- rhombohedral CaBi2SnO6 in #148: PBE computed electronic band gap 2.74 eV
- HfSnSeS3, sheet, +0.8% uniaxial strain in its plane, at right angles to a shortest lattice vector: HSE06 computed electronic band gap 0.94 eV
- trigonal ordered Ge0.25Si0.75O2 in #143, uniaxial strain ∥ [1-100]: -1.5%: HSE06@PBE computed electronic band gap 6.66 eV
- trigonal Pb3SSeTe in #156: LDA computed electronic band gap 0.43 eV
- BaCaF2Cl2 in R-3m: HSE06@PBE computed electronic band gap 5.34 eV
- hexagonal ordered Ge0.75Si0.25 in #187, uniaxial strain ∥ [0001]: -2%: SCAN (remark: doubtful: the gap is so narrow that the bands may be crossed or inverted) computed electronic band gap 0.14 eV
- Ga3SbN4 in Cm: r2SCAN computed electronic band gap 0.60 eV
- tetragonal ordered Sn0.5Ge0.5C7 in #115: GFN1-xTB (tight binding) computed electronic band gap 3.69 eV
- rhombohedral HfSnO4 in #166: PBE computed electronic band gap 2.15 eV
- Y3Sc4InN8 in Pm: vdW-DF-C09 computed electronic band gap 0.43 eV
- β-In2Se3 in R-3m: LDA (VWN) computed electronic band gap 0.00 eV [measured: band gap 1.42 eV (β, single crystal, extrapolated to 0 K, assuming intrinsic conduction, electrical conductivity)]
- trigonal ordered WSe0.5Te1.5 in #156, uniaxial strain ∥ [1-100]: -4.5%: rev-vdW-DF2 computed electronic band gap 0.61 eV